* B20 MnGe: HSE06 magnetic moment per atom 1.35 μ_B/atom [measured: saturation moment per atom = 0.95 μB (B20, in a saturating field, 5 K, approximate; field-induced technical saturation above about 13 T, helimagnet, magnetization curves)]
* Hf₃SiO₈ in No. 215: MN15-L calculated maximum bandgap in the neighbourhood of the Fermi energy 5.020 eV, calculated gap between the highest occupied and lowest unoccupied levels 5.020 eV
* Ir8Si3Ge in Pm: HSE06 mean atomic volume 13.5 A^3/atom
* Zr2ScIr6Co3 in C2/m: HSE06 (remark: doubtful: it relaxed to a cell whose proportions differ from the given one's by over 8%) D(E) averaged from about 0.4 eV below to about 0.4 eV above E_F 0.260 states/eV per atom, DOS spin polarization near E_F -17.51 %, largest local spin magnetic moment μ_spin 2.502 μ_B
* SiO₂ in No. 5, Sb dopant on a Si site (site 4 of 4), Sb doping level: 12.5%: PBEsol calculated maximum bandgap in the neighbourhood of the Fermi energy 3.393 eV, calculated gap between the highest occupied and lowest unoccupied levels 0.650 eV [measured: undoped SiO2 (quartz, P3121): band gap = 9.0 eV (approximate)]
* trirutile Ta₂VO₆ (100) surface, thickness t = 4.8 Å: r2SCAN+rVV10 (remark: not the ground state) surface energy γ 1.50 J/m^2
* IrCoGe2 in P4/mmm, (110) surface, 4.1 Å film: vdW-DF2 (remark: doubtful: it includes the strain energy of another functional's geometry) surface energy γ 0.04 J/m^2
* Ti2Mo6CN3 in C2, O substituting for N (next to 6 Mo), 1 in 9: r²SCAN lattice parameter along the a axis 6.011 angstrom, lattice constant b 7.939 angstrom, c 6.040 angstrom, average bond length at the dopant site (6 nearest neighbors) 2.179 angstrom, relative variation of the volume per atom 0.140 %
* La₈PtAs₃Te₄ in No. 166, neutral Te-site vacancy (site 2 of 2), 32-atom simulation cell: PBEsol D(E) averaged from about 0.4 eV below to about 0.4 eV above E_F 0.696 states/eV per atom
* ordered Cs₁.₅K₀.₅AgSb in No. 6, neutral Sb-site vacancy (9-fold site), relative to the pure elements, supercell of 32 atoms: r2SCAN+D3(BJ)-ATM defect formation energy 3.05 eV
* Rb₂AuCl in No. 166: EV93 calculated maximum bandgap in the neighbourhood of the Fermi energy 3.011 eV, calculated gap between the highest occupied and lowest unoccupied levels 3.011 eV
* Sc₂FeC₂ (001) surface in No. 12, thickness t = 10.8 Å: r2SCAN+rVV10 D(E) averaged from about 0.2 eV below to about 0.2 eV above E_F 0.477 states/eV per atom, DOS spin polarization near E_F 2.07 %, largest local spin magnetic moment μ_spin 1.694 μ_B